silver cadmium indium sulfide (AgCdInS₃) [#9] by r2SCAN+rVV10 -> formation energy -0.62 eV per atom
yttrium platinum germanide (YPt₂Ge) [#62] by r²SCAN -> formation energy -1.10 eV per atom
iridium silicide (Ir₄Si₅) [#11] by r²SCAN -> crystal density 11.58 g/cm^3, energy relative to competing phases -4 meV atom⁻¹, cohesive energy 6.48 eV per atom, N(E_F) 0.14 per eV per atom
yttrium tungsten oxide (Y₂W₂O₇) [#12] by r2SCAN+U with independent particles and r2SCAN+U's gap -> spread of the absorption onset energy E_onset between polarisations 0.18 eV, independent-particle electronic dielectric constant 5.24, abs. coeff. (589 nm) 7.24 per μm, photovoltaic efficiency limit for an absorber thickness of 30 nm 8.0 %
Heusler YCu2In [Fm-3m] by r²SCAN -> crystal density 7.65 g/cm^3, energy relative to competing phases 42 meV atom⁻¹, cohesive energy 3.94 eV per atom, N(E_F) 0.33 per eV per atom
Cd₅Te₄S [#82] by HSE06 -> calculated bandgap energy 1.53 eV
platinum silicide (Pt₃Si₂) [#63], (131) surface plane by r²SCAN -> surface formation energy 1.39 J/m²
B3 BeS by DD-r2SCANH -> energy by which the lowest direct gap exceeds the band gap with the DD-r2SCANH functional 2.80 eV